Simulation summary

BaNiSbH2 (P63/mmc) by r2SCAN -> interband ε_2 at 3 eV 4.2, interband ε_2 at 5 eV 6.0
La3Sc2Se7 (C2/m) by r2SCAN+rVV10 -> interband ε_2 at 0.5 eV 4.5, interband ε_2 at 0.75 eV 5.4, interband ε_2 at 1 eV 4.7, interband ε_2 at 1.25 eV 2.3, interband ε_2 at 1.5 eV 0.70, interband ε_2 at 2 eV 0.50
Ag2TeO4 (Fddd) by r2SCAN -> interband ε_2 at 3 eV 1.9, interband ε_2 at 5 eV 2.4
NbNiCuIn (F-43m) by r2SCAN -> interband ε_2 at 3 eV 15, interband ε_2 at 5 eV 10
Y5MgRh4 (P4/mmm, tetragonal) by r2SCAN -> interband ε_2 at 0.5 eV 76, interband ε_2 at 0.75 eV 45, interband ε_2 at 1 eV 29, interband ε_2 at 1.25 eV 19, interband ε_2 at 1.5 eV 14, interband ε_2 at 2 eV 8.8
YNi4As2 (R-3m, rhombohedral) by r2SCAN -> interband ε_2 at 3 eV 10, interband ε_2 at 5 eV 8.9
Ta4Ga2N (Pbam) by r2SCAN -> interband ε_2 at 3 eV 18, interband ε_2 at 5 eV 10
Ni4Al (I4/m, tetragonal) by r2SCAN -> interband ε_2 at 0.5 eV 71, interband ε_2 at 0.75 eV 51, interband ε_2 at 1 eV 40, interband ε_2 at 1.25 eV 38, interband ε_2 at 1.5 eV 30, interband ε_2 at 2 eV 19
SrZnIn (P-6m2, hexagonal) by r2SCAN -> interband ε_2 at 0.5 eV 7.9, interband ε_2 at 0.75 eV 19, interband ε_2 at 1 eV 28, interband ε_2 at 1.25 eV 25, interband ε_2 at 1.5 eV 20, interband ε_2 at 2 eV 13
Zr2Al (I4/mcm, tetragonal) by r2SCAN -> interband ε_2 at 0.5 eV 60, interband ε_2 at 0.75 eV 38, interband ε_2 at 1 eV 31, interband ε_2 at 1.25 eV 22, interband ε_2 at 1.5 eV 17, interband ε_2 at 2 eV 20
ordered SrSnAs0.5P0.5 (P4mm, tetragonal) by r2SCAN+rVV10 -> interband ε_2 at 0.5 eV 2.0, interband ε_2 at 0.75 eV 2.2, interband ε_2 at 1 eV 2.8, interband ε_2 at 1.25 eV 7.9, interband ε_2 at 1.5 eV 8.5, interband ε_2 at 2 eV 9.9
Zn5Ga (P4/mmm, tetragonal) by r2SCAN -> interband ε_2 at 3 eV 9.2, interband ε_2 at 5 eV 1.5